First-principles data

formula  case  method  remark  Bader charge of the Sn atom [e]  total Bader charge of the ligands [e]  outward displacement of the Sn atom [Å]  length of the Sn atom's shortest bond to the surface [Å]  number of the Sn atom's remaining bonds to the surface
SnF4(001)  top Sn atom (originally bonded to 6 F) carrying 1 CO, 1.65 nm² slab cell  r2SCAN+rVV10  a state may be metastable  2.82  0.14  -0.27  1.95  4